Simulation summary

bare (10-10) face of ruthenium, reaction Ru(EtCp)2 → C14H17Ru* + H* (by C-H scission; Ru(EtCp)2 = bis(ethylcyclopentadienyl)ruthenium) at a full inhibitor layer of (dimethylamino)trimethylsilane (bound by SiMe3(NMe2) → SiC5H14N* + ½ H2; 2.2 per nm²), less one molecule per cell,, 0.92 nm² surface unit cell, gas-phase pressure of 10 Pa
functional: transition-state theory on r2SCAN+rVV10
remark: not checked against measurements; assumes that the H is carried off; crowded by its periodic images; its electronic state is in doubt; r2SCAN+rVV10's magnetism here may be an artefact; with estimated vibrations
log10(r_net / s⁻¹) per site at 150 °C, competing reactions neglected: 4.2
log10(r_net / s⁻¹) per site at 250 °C, competing reactions neglected: 4.1
log10(r_net / s⁻¹) per site at 350 °C, competing reactions neglected: 4.1

bare (110) face of tungsten, reaction WF6 → WF5* + F* at a full inhibitor layer of acetylacetone (enol) (bound by Hacac → C5H7O2* + ½ H2; 2.7 per nm²), less one molecule per cell,, 1.48 nm² surface unit cell, gas-phase pressure of 10 Pa
functional: transition-state theory on optB88-vdW//r2SCAN+rVV10
remark: not checked against measurements; an unconfirmed saddle; with estimated vibrations
log10(r_net / s⁻¹) per site at 250 °C, competing reactions neglected: 4.1
log10(r_net / s⁻¹) per site at 400 °C, competing reactions neglected: 4.1
log10(r_net / s⁻¹) per site at 550 °C, competing reactions neglected: 4.0

hydroxylated monoclinic HfO2(-111), with 2.3 terminal OH and 2.3 bridging OH per nm², reaction O-H* + RuO4 → O-RuO3(OH)*, 1.31 nm² cell, gas at 10 Pa
functional: transition-state theory on ωB97M-V//r2SCAN+rVV10
remark: r2SCAN+rVV10 missed its lab check on sticking probabilities; a lower path may exist; its electronic state is in doubt; other bonds change too; the adsorbed and transition states count from slightly different forms of the surface; the product can fall back, so it assumes a further step that takes 1 s; the reference surface relaxed to a lower form; the surface rearranged as it relaxed
log10(r_net / s⁻¹) per site at 150 °C, competing reactions neglected: -7.1
log10(r_net / s⁻¹) per site at 250 °C, competing reactions neglected: -8.3
log10(r_net / s⁻¹) per site at 350 °C, competing reactions neglected: -9.2
log10(r_net / s⁻¹) per site at 450 °C, competing reactions neglected: -9.8

clean TiN (100) facet, reaction RuO4 → RuO3* + O* at a full inhibitor layer of 1-hexyne (bound by BuCCH → C6H9* + ½ H2; 5.6 per nm²), 1.78 nm² surface unit cell, gas-phase pressure of 10 Pa
functional: transition-state theory on optB88-vdW//r2SCAN+rVV10
remark: not checked against measurements; a surface atom is drawn up, over an unknown barrier; from a constrained structure, not a true saddle; its electronic state is in doubt; other bonds change too; the adsorbed precursor is ionized, so this holds only at about one per cell; the inhibitors move aside, over an unknown barrier; the top may be a constrained point on the way into the layer; the top of the way in, as none of the reaction's own was located; with estimated vibrations
log10(r_net / s⁻¹) per site at 150 °C, competing reactions neglected: 4.3
log10(r_net / s⁻¹) per site at 250 °C, competing reactions neglected: 4.0
log10(r_net / s⁻¹) per site at 350 °C, competing reactions neglected: 3.7

Si(100)-(2×1), with one H on each dimer atom, carrying the product of Ru(PhEt)(Et-chd) → Ru(PhEt)* + Et-chd, reaction RuH(PhEt)* + H2 → RuH(H2)* + PhEt, 1.18 nm² surface unit cell, gas-phase pressure of 10 Pa
functional: transition-state theory on optB88-vdW//r2SCAN+rVV10
remark: not checked against measurements; a lower path may exist; the adsorbed product is no minimum; the precursor's own reaction is doubtful; the products lie above the transition state
log10(r_net / s⁻¹) per site at 150 °C, competing reactions neglected: -12.5
log10(r_net / s⁻¹) per site at 250 °C, competing reactions neglected: -8.5
log10(r_net / s⁻¹) per site at 350 °C, competing reactions neglected: -5.9
log10(r_net / s⁻¹) per site at 450 °C, competing reactions neglected: -4.0

w-CoO(0001) with a bridging OH density of 5.7 × 10¹⁴ cm⁻² (Co native oxide model), reaction O-[C3H9Si]* + HfCl4 → O-HfCl3* + [C3H9Si]Cl at a full inhibitor layer of (dimethylamino)trimethylsilane (bound by SiMe3(NMe2) + H* → SiC3H9* + C2H7N; 2.8 per nm²), less one molecule per cell,, 1.40 nm² surface unit cell, gas-phase pressure of 10 Pa
functional: transition-state theory on r2SCAN+rVV10
remark: not checked against measurements; a higher saddle may lie on the way; from a constrained structure, not a true saddle; with estimated vibrations
log10(r_net / s⁻¹) per site at 150 °C, competing reactions neglected: -15.4
log10(r_net / s⁻¹) per site at 250 °C, competing reactions neglected: -9.9
log10(r_net / s⁻¹) per site at 350 °C, competing reactions neglected: -6.2

β-Si3N4(0001) surface terminated with 6.0 Si-H and 6.0 NH groups per nm², reaction MoF6 → MoF5* + F* (opening one of the surface's Si-N bonds), 1.50 nm² surface unit cell, gas-phase pressure of 10 Pa
functional: transition-state theory on HSE06-D3(BJ)//r2SCAN+rVV10
remark: r2SCAN+rVV10 missed its lab check on sticking probabilities; includes a rearrangement of the surface; the adsorbed molecule has a nearly broken bond; the path was followed in a higher electronic state; the product can fall back, so it assumes a further step that takes 1 s; with estimated vibrations
log10(r_net / s⁻¹) per site at 150 °C, competing reactions neglected: -38.1
log10(r_net / s⁻¹) per site at 250 °C, competing reactions neglected: -28.7
log10(r_net / s⁻¹) per site at 350 °C, competing reactions neglected: -23.6
log10(r_net / s⁻¹) per site at 450 °C, competing reactions neglected: -20.6

amorphous Si2N2O slab bearing NH2 (1.7 nm⁻²), OH (3.4 nm⁻²) and NH (3.4 nm⁻²), reaction N-H* + Ru(EtCp)2 → N-Ru(EtCp)* + EtCpH (Ru(EtCp)2 = bis(ethylcyclopentadienyl)ruthenium) at a full inhibitor layer of (dimethylamino)trimethylsilane (bound by SiMe3(NMe2) + H* → SiC3H9* + C2H7N; 2.5 per nm²), 1.18 nm² surface unit cell, gas-phase pressure of 10 Pa
functional: transition-state theory on optB88-vdW//r2SCAN+rVV10
remark: not checked against measurements; a higher saddle may lie on the way; from a constrained structure, not a true saddle; its edge-sharing tetrahedra may be unusually reactive; one patch of a glass that a learned potential made; the slab has a lower form; with estimated vibrations
log10(r_net / s⁻¹) per site at 150 °C, competing reactions neglected: -32.4
log10(r_net / s⁻¹) per site at 250 °C, competing reactions neglected: -26.5
log10(r_net / s⁻¹) per site at 350 °C, competing reactions neglected: -22.5

amorphous SiO2 with 4.1 OH per nm², reaction [C2H3O2]* + Ru(cymene)(chd) → [C2H3O2]Ru(cymene)* + chd (Ru(cymene)(chd) = (1,3-cyclohexadiene)(p-cymene)ruthenium) at a full inhibitor layer of acetic acid (bound by AcOH + OH* → C2H3O2* + H2O; 3.4 per nm²), 1.45 nm² cell, gas at 10 Pa
functional: transition-state theory on r2SCAN+rVV10
remark: not checked against measurements; from a constrained structure, not a true saddle; one patch of a glass that a learned potential made; the products lie above the transition state; the slab has a lower form; with estimated vibrations
log10(r_net / s⁻¹) per site at 150 °C, competing reactions neglected: -31.7
log10(r_net / s⁻¹) per site at 250 °C, competing reactions neglected: -25.4
log10(r_net / s⁻¹) per site at 350 °C, competing reactions neglected: -21.3

bare (111) face of copper, reaction CoCp(CO)2 → Co(C5H5)(CO)* + CO* (CoCp(CO)2 = dicarbonyl(cyclopentadienyl)cobalt) at a full inhibitor layer of acetylacetone (enol) (bound by Hacac → C5H7O2* + ½ H2; 2.7 per nm²), less one molecule per cell,, 1.48 nm² surface unit cell, gas-phase pressure of 10 Pa
functional: transition-state theory on rev-vdW-DF2//r2SCAN+rVV10
remark: not checked against measurements; an unconfirmed saddle; the inhibitors move aside, over an unknown barrier; the product can fall back, so it assumes a further step that takes 1 s; with estimated vibrations
log10(r_net / s⁻¹) per site at 150 °C, competing reactions neglected: -2.4
log10(r_net / s⁻¹) per site at 250 °C, competing reactions neglected: -4.5
log10(r_net / s⁻¹) per site at 350 °C, competing reactions neglected: -5.8

bare (110) face of molybdenum, reaction C5H15N2Si* → CH3* + C4H12N2Si* at a full inhibitor layer of tris(dimethylamino)(methyl)silane (bound by SiMe(NMe2)3 → SiC5H15N2* + C2H6N*; 1.3 per nm²), slab cell with a surface area of 1.54 nm²
functional: transition-state theory on optB88-vdW//r2SCAN+rVV10
remark: r2SCAN+rVV10 missed its lab check on layers' densities and losses; a higher saddle may lie on the way; faster ways of decomposing weren't searched; the product can fall back, so it assumes a further step that takes 1 s; the products may lie far above their lowest places; with estimated vibrations
log10(r_net / s⁻¹) per site at 150 °C, competing reactions neglected: -4.3
log10(r_net / s⁻¹) per site at 250 °C, competing reactions neglected: -3.6
log10(r_net / s⁻¹) per site at 350 °C, competing reactions neglected: -3.2
log10(r_net / s⁻¹) per site at 450 °C, competing reactions neglected: -2.9

amorphous Al2O3 with 7.2 OH per nm², reaction C5H7O2* + H2O → Hacac + OH* at a full inhibitor layer of acetylacetone (enol) (bound by Hacac + OH* → C5H7O2* + H2O; 3.6 per nm²), 1.11 nm² cell, gas at 10 Pa
functional: transition-state theory on optB88-vdW//r2SCAN+rVV10
remark: r2SCAN+rVV10 missed its lab check on layers' densities and losses; one patch of a glass that a learned potential made; the loss may only thin the layer; the slab has a lower form; the top comes before the co-reactant splits
log10(r_net / s⁻¹) per site at 150 °C, competing reactions neglected: -4.5
log10(r_net / s⁻¹) per site at 250 °C, competing reactions neglected: -3.3
log10(r_net / s⁻¹) per site at 350 °C, competing reactions neglected: -2.5
log10(r_net / s⁻¹) per site at 450 °C, competing reactions neglected: -1.9

bare cubic TaN(100), distorted, reaction HfCp(NMe2)3 → C11H22HfN3* + H* (by C-H scission, on the surface's metal atoms; HfCp(NMe2)3 = (cyclopentadienyl)tris(dimethylamido)hafnium), 1.54 nm² cell, gas at 10 Pa
functional: transition-state theory on r2SCAN+rVV10
remark: this method missed its lab check on sticking probabilities; a structure isn't fully relaxed; includes a rearrangement of the surface; the ideal slab's distortion is peculiar to this cell; with estimated vibrations
log10(r_net / s⁻¹) per site at 150 °C, competing reactions neglected: 0.8
log10(r_net / s⁻¹) per site at 250 °C, competing reactions neglected: 3.1
log10(r_net / s⁻¹) per site at 350 °C, competing reactions neglected: 4.0
log10(r_net / s⁻¹) per site at 450 °C, competing reactions neglected: 4.0

hexagonal-phase La2O3(0001) hydroxylated to 10.0 OH groups/nm², reaction Ru(tmm)(CO)3 → RuC7H6O3* (in which the surface's O-H bond parts; Ru(tmm)(CO)3 = tricarbonyl(trimethylenemethane)ruthenium) at a full inhibitor layer of aniline (bound by aniline + OH* → C6H6N* + H2O; 3.3 per nm²), 1.20 nm² surface unit cell, gas-phase pressure of 10 Pa
functional: transition-state theory on HSE06-D3(BJ)//r2SCAN+rVV10
remark: not checked against measurements; includes a rearrangement of the surface; other bonds change too; the inhibitors move aside, over an unknown barrier; the slab has a lower form; the surface has many forms, and lower ones may exist; with estimated vibrations
log10(r_net / s⁻¹) per site at 150 °C, competing reactions neglected: -16.3
log10(r_net / s⁻¹) per site at 250 °C, competing reactions neglected: -13.4
log10(r_net / s⁻¹) per site at 350 °C, competing reactions neglected: -11.5